Simulation summary

* Cr2Si2TeS5, nanosheet: DFT-LDA (remark: not the ground state) maximum atom-resolved spin moment 3.310 μ_B
* PdPtSTe (R3m), nanosheet, 2 layers thick: r²SCAN+D3(BJ) cleaving energy 0.8 J/m²
* (11-20) ordered AlP0.75As0.25 surface (R3m), 9.8 Å thick: HSE06+D3(BJ) ionization potential 6.0 eV
* NbNiSi (F-43m): rVV10 (remark: doubtful) DOS near E_F (about ±0.4 eV) 0.837 states/eV per atom